At the r2SCAN+rVV10 level, a (0001)-oriented surface of Bi10 Se3 (space group #166) (top layer Bi, then Bi, Bi, Bi and Se) shows an E_surf of 0.27 J/m².